According to DD-r2SCANH, S2Te4W3 [No. 1] has a theoretical band gap of 1.3 eV.
At the r2SCAN meta-GGA level, NiSi [No. 141] shows a resistivity times mean free path, ρλ (in the basal plane) of 7.837 10⁻¹⁶ Ω m² and a resistivity times mean free path, ρλ (along c) of 10.55 10⁻¹⁶ Ω m².